1. Sr6Sn2NH [Fm-3m], (331) surface: DFT-r2SCAN (remark: may be polar) E_surf 0.77 J m-2
2. Cs2NiTe2 [#65], temperature: 600, bands: hse06, doping: 21: Boltzmann transport at a constant relaxation time (r2SCAN's bands fitted to HSE06's, with spin-orbit coupling) Seebeck coefficient at 600 K and an electron concentration of 10²¹ cm⁻³ in the constant relaxation time approximation -118 uV/K, electron conductivity effective mass at n = 10²¹ cm⁻³ and 600 K 0.91 m₀, Nv*K* at 600 K for an electron density of 10²¹ cm⁻³ 3.7, (S²σ)_max for electron doping (CRTA, τ = 10 fs, T = 600 K) 45.1 μW/(cm K²), maximum n-type power factor along the best axis at 600 K (τ = 10 fs) 83.2 μW/(cm K²), n-type power factor anisotropy at 600 K (best-axis peak over worst-axis value at the same doping) 169.8
3. Ag3Cu3Pa4Ta2N12 [#189]: DFT-HSE06 magnetic moment per atom 0.00 Bohr magnetons per atom
4. (110) Cs3Bi2V3O12 surface [#15]: DFT-r2SCAN (remark: perhaps lowered by a distortion) E_surf 0.43 J m-2
5. Hf2GaC [P63/mmc]: DFT-r2SCAN volume 16.2 Å³ per atom
6. Ag2Hg [#71]: DFT-r2SCAN ΔHf 0.03 eV/atom
7. SrNi3Sb3 [#167]: DFT-r2SCAN ΔHf -0.32 eV/atom
8. Cu2CdGeSe2S2 [#5]: Boltzmann equation in r2SCAN relative coherence contribution to the lattice thermal conductivity at 300 K (r2SCAN) 3.00 %, highest-to-lowest directional ratio of lattice thermal conductivity κl at 300 K obtained by solving the BTE with r2SCAN force constants 1.12, lattice thermal conductivity along the least conductive direction at 300 K (BTE, r2SCAN) 3.53 W/(m K), mean phonon Γ/ω (r2SCAN, 300 K) 3.3 %, lattice thermal conductivity (κxx + κyy + κzz)/3 at 300 K (r2SCAN, BTE) 3.75 W/(m K)
9. orthorhombic silver niobate [#57]: Boltzmann equation in r2SCAN wave-like tunneling fraction of the lattice thermal conductivity at 300 K from the Boltzmann transport equation with r2SCAN 37.22 %, highest-to-lowest directional ratio of lattice thermal conductivity κl at 300 K obtained by solving the BTE with r2SCAN force constants 1.91, r2SCAN phonon thermal conductivity κph in the direction of poorest heat conduction at 300 K 2.10 W/(m K), r2SCAN Boltzmann-equation mean phonon linewidth relative to frequency at 300 K 4.80 %, lattice thermal conductivity (κxx + κyy + κzz)/3 at 300 K (r2SCAN, BTE) 2.80 W/(m K)
10. InBi2 [#191]: r2SCAN+rVV10 ΔHf 0.07 eV/atom
11. LiAs2O6 [#12]: r2SCAN+rVV10 ΔHf -1.35 eV/atom
12. calcium antimonide [#62], temperature: 300: DFT-r2SCAN LTC in the direction of easiest heat flow at 300 K from the phonon Boltzmann equation at the r2SCAN level 2.08 W/(m K), r2SCAN-BTE orientationally averaged lattice thermal conductivity at 300 K in the isotopically pure limit 1.71 W/(m K), four-phonon contribution to the total scattering rate of heat-carrying phonons at 300 K (BTE, r2SCAN) 5.3 %, phonon mean free path at 50% cumulative lattice thermal conductivity at 300 K (BTE, r2SCAN) 19.6 nm, κph,a (300 K, r2SCAN BTE) 1.65 W/(m K), lattice contribution to the thermal conductivity along b at 300 K (Boltzmann transport, r2SCAN meta-GGA) 2.08 W/(m K)
13. Nd2Be2O5 [#15]: DFT-r2SCAN calculated density 6.50 g/cc
14. BiIrSe2 [#166]: r2SCAN+rVV10 ΔHf -0.26 eV/atom
15. (100) Cu2SiTe3 surface [#136]: DFT-r2SCAN E_surf 0.23 J m-2
16. Zn3InNS3 [R3m]: r2SCAN+rVV10 volume 18.2 Å³ per atom
17. orthorhombic lead magnesium tungstate: DD-RSH-CAM with spin-orbit coupling calculated band gap 4.00 eV
18. MnCo2Ga4 [#123]: r2SCAN, from the optical spectrum Drude plasma frequency 1.95 eV
19. bismuth scandate [#161]: DFT-r2SCAN LTC in the direction of easiest heat flow at 300 K from the phonon Boltzmann equation at the r2SCAN level 3.50 W/(m K)
20. TlBi3Te2I6 [#5], temperature: 300: Boltzmann equation in r2SCAN+rVV10 average lattice thermal conductivity at 300 K (r2SCAN+rVV10) 0.21 W/(m K), lattice thermal conductivity along the least conductive direction at 300 K (BTE, r2SCAN) 0.15 W/(m K), highest-to-lowest directional ratio of lattice thermal conductivity κl at 300 K obtained by solving the BTE with r2SCAN force constants 1.92, r2SCAN Boltzmann-equation mean phonon linewidth relative to frequency at 300 K 4.80 %, wave-like tunneling fraction of the lattice thermal conductivity at 300 K from the Boltzmann transport equation with r2SCAN 42.00 %
21. Ba3SrZr4O12 [#63]: DFT-r2SCAN calculated density 5.99 g/cc, energy relative to competing phases 11 meV atom⁻¹, energy of cohesion 6.81 eV/atom
22. TlCuO [P41]: DFT-HSE06 magnetic moment per atom 0.00 Bohr magnetons per atom
23. BaLa2Au2ZnSb4 [#122]: r2SCAN+rVV10 bulk modulus B 65 GPa
24. (0001) NiCuSi surface [#194], no spin: DFT-r2SCAN E_surf 1.24 J m-2